Calculated properties

compound	symmetry	theory	mean density of states in a window of roughly ±0.2 eV centred on E_F [states/eV per atom]
CuYP2	I-4m2	TM	0.246